Computed values

Compound  Space group  Case  Theory  Volume [Å3/atom]
SnCdPb2Te4  P4mm, No. 99  -  r²SCAN+SOC  32.6
Sc2C  P-3m1, No. 164  +0.5% biaxial strain in the (0001) plane  MS-PBEl  18.7